First-principles data

Within r2SCAN+U, rhombohedral NaLaNiMoO6 (R3, #146) (element: Na) is found to have a mean binding energy of the Na of 4.53 eV per atom, a mean voltage for removing all the Na of 4.53 V, a swelling with the Na, against the emptied crystal of -0.4 %, an energy above rivals with all the Na removed of 197 meV per atom and a largest strain on taking out all its Na of 3.3 %. orthorhombic sodium nickel fluoride (Pnma, #62) (element: Na) was studied in r²SCAN, where its mean binding energy of the Na equals 5.15 eV per atom, its mean voltage for removing all the Na equals 5.15 V, its swelling with the Na, against the emptied crystal equals 28.2 %, its energy above rivals with all the Na removed equals 17 meV per atom and its specific energy as a cathode for Na equals 995 Wh/kg.